DFT results

| compound | case | method | remark | energy relative to AbA BaC stacking [meV per unit cell] | vdW gap d$_{vdW}$ (atomic plane to atomic plane) [Å] | potential step ΔV (upper minus lower vacuum) [mV] |
|---|---|---|---|---|---|---|
| antiparallel bilayer of ZrS2 on H-MoTe2 midway between AbA BaC and AbA CbA stacking | stacking order: bottom → top, anions: uppercase, in-plane lattices: strained to match | r2SCAN+rVV10 | not checked against measurements; rough, as the gap is nearly or fully closed | 7.99 | 3.373 | -278.4 |
| antiparallel bilayer of SnS2 on H-MoTe2 with its upper layer shifted 7/12 of the cell's long diagonal from AbA AcB stacking | sites lettered from the bottom, anions in capitals, strained to a common lattice, AbA BaC is at 1/3 | r2SCAN+rVV10 | not checked against measurements | 18.60 | 3.378 | -90.2 |
| antiparallel bilayer of PtS2 on H-MoTe2 with its upper layer shifted 5/12 of the cell's long diagonal from AbA AcB stacking | sites lettered from the bottom, anions in capitals, strained to a common lattice, AbA BaC is at 1/3 | r2SCAN+rVV10 | not checked against measurements | 11.88 | 3.327 | -250.6 |